Simulation summary

- fersmite (calcium metaniobate): strained cells' levels (r2SCAN, without spin-orbit coupling) CBM deformation potential E_def 1.2 eV
- Zn2SiTe4 (space group No. 82), temperature: 600, bands: hse06, carriers: electrons, doping: 19: strained cells' levels (r2SCAN, without spin-orbit coupling) CBM deformation potential E_def 2.5 eV
- Mg3ZnTe4 (space group I-42m), temperature: 600, bands: hse06, carriers: electrons, doping: 19: strained cells' levels (r2SCAN, without spin-orbit coupling) CBM deformation potential E_def 3.9 eV
- chalcopyrite lithium gallium telluride (space group No. 122): strained cells' levels (r2SCAN, without spin-orbit coupling) CBM deformation potential E_def 1.0 eV